r²SCAN gives a Co-for-Fe substitution in CuFeSb [R-3m, no. 166] (on 1 of 8 sublattice sites) a density of states within about 0.4 eV of the Fermi energy of 0.588 states/eV per atom, a spin polarization near E<sub>F</sub> of -32.39 %, a M<sub>tot</sub> per cell of 15.34 μ_B and a maximum site-projected spin moment of 2.416 μ_B. r²SCAN gives a neutral Ir vacancy in Mo6IrCu [Pm-3] (32-atom cell, from the pure elements) a defect formation enthalpy ΔH<sub>f</sub> of 3.45 eV. HSE06 predicts that the (11-20) surface of NaLiBe2As2 [P-3m1] (9.5 Å film) has an electron affinity (EA) of 3.02 eV. r2SCAN+D3(BJ) gives the (11-20) surface of CdCN2 [R-3m] (15.9 Å film) a surface energy γ of 0.71 J/m2.